{"compound": "Fe₆LuSn₆", "space_group": "P6/mmm, No. 191", "system": "(101̄1) face", "method": "r²SCAN", "surface energy [J/m2]": 1.1}
{"compound": "Mg₃Ni", "space_group": "P4₂/mnm, No. 136", "system": "(102) face, spin polarization neglected", "method": "r²SCAN", "surface energy [J/m2]": 1.1}
{"compound": "CdSb2O5", "space_group": "Pbca", "method": "AMSET (on r2SCAN's bands)", "mobility of electrons in the cell [cm²/(V s)]": 51.4, "mobility of holes in the cell [cm²/(V s)]": 2.7}
{"compound": "Au₃LaSr", "space_group": "Cmcm, No. 63", "method": "r²SCAN", "bulk modulus [GPa]": 58}
{"compound": "Cd₃Mg₂S₄Te", "space_group": "I4̄m2, No. 119", "method": "the RPA on the volume (on r2SCAN's orbitals)", "volume by the RPA [Å³ per atom]": 25.58}
{"compound": "CuC6H10O4N2·2H2O", "space_group": "P21", "method": "HSE06", "calculated band gap [eV]": 3.9}
{"compound": "Ga₂O₄V", "space_group": "Imma, No. 74", "method": "r2SCAN+U+rVV10", "formation energy [eV/atom]": -2.2}
{"compound": "MnZr₅", "space_group": "Cmmm, No. 65", "method": "r²SCAN", "density [g/cm³]": 6.72, "energy above competing phases [meV/atom]": 114, "cohesive energy [eV/atom]": 5.21, "states at Fermi level [per eV per atom]": 0.60}